crystal; space group; system; theory; remark; result
ZrIrZnIn; #216; -1% strain applied along the [110] axis; PET-OMat-S (machine-learned potential); without LO-TO splitting; highest optical phonon frequency at Γ 188 cm⁻¹
PbHg2ZnTe4; #160; -; WC; -; harmonic average of the effective mass of holes over crystal directions 0.442 m_e